{"compound": "ZrN", "system": "(10-10) film, about 8 Å thick, with P for the outermost N", "method": "DFT (PBE)", "work function Φ [eV]": 4.84}
{"compound": "CoNiSi", "space_group": "#216", "system": "silicon-site germanium, 1 in 8", "method": "MACE-MPA-0 (machine-learned potential)", "ΔE_sub [eV]": 0.44}
{"compound": "ordered Ge0.5Si0.5O2(110) surface", "space_group": "#20", "system": "15.2 Å film", "method": "DFT (PBE)", "mean NN distance [Å]": 1.653, "height difference between the highest and lowest nuclei in the film [Å]": 14.08, "minimum distance between any two atoms [Å]": 1.611}
{"compound": "La2Ni8AlGa", "space_group": "#187", "method": "DFT (PBE)", "remark": "doubtful: it includes the strain energy of another functional's geometry", "energy of mixing ΔE_mix (reference states: LaNi4Al and LaNi4Ga, both in space group P-6m2) [meV atom⁻¹]": -0.055}
{"compound": "SnSi3Ge4", "space_group": "P3m1", "system": "As substituting for Ge (site 2 of 4), 1 in 16", "method": "DFT (LDA)", "ΔE_sub [eV]": 0.05}
{"compound": "NbWTe4", "space_group": "#187", "system": "neutral oxygen interstitial defect, 24-atom cell", "method": "rev-vdW-DF2", "largest atomic shift in the host crystal [Å]": 0.209}
{"compound": "PdS2(010) surface", "space_group": "#61", "system": "8.4 Å film", "method": "DFT (PBEsol)", "D(E) averaged from about 0.2 eV below to about 0.2 eV above EF [states/eV per atom]": 0.206}
{"compound": "InGaAlP3", "space_group": "#156", "system": "indium-site tin, 1 in 4", "method": "PBEsol+D3", "calculated largest spacing between adjacent energy levels near the Fermi level [eV]": 1.120, "calculated energy gap between occupied and unoccupied states [eV]": 0.000}
{"compound": "Mo6C5", "space_group": "C2/m", "system": "P substituting for C (site 2 of 3), 1 in 15", "method": "DFT (PBE)", "D(E) averaged from about 0.4 eV below to about 0.4 eV above EF [states/eV per atom]": 0.589}
{"compound": "Ta3V2C5(001) surface", "space_group": "#71", "system": "15.3 Å film", "method": "DFT (PBEsol)", "work function Φ [eV]": 4.20}
{"compound": "CdNiTiTe4", "space_group": "R3m", "system": "sheet, 1 layer", "method": "rev-vdW-DF2", "mean NN distance [Å]": 2.744, "geometric thickness (center to center of the outermost atoms) [Å]": 10.72, "cell length a [Å]": 3.783}
{"compound": "TiIrO4", "space_group": "#65", "system": "neutral titanium vacancy, 24-atom cell, from the pure elements", "method": "MACE-MPA-0 (machine-learned potential)", "E_f [eV]": 8.59}